First-principles data

HSE06 predicts that LiInSe2 [P-4m2] (on the lattice of LiGaSe2) has a calculated minimum vertical band gap of 2.536 eV. As measured, unstrained LiInSe2 (Pna21) has a band gap of 2.86 eV.

MACE-MPA-0+D3(BJ) (machine-learned potential) predicts that BaRhAsO₆ [#149] has a lowest optical-branch frequency at the BZ center (negative for an imaginary mode) of 90.19 cm⁻¹.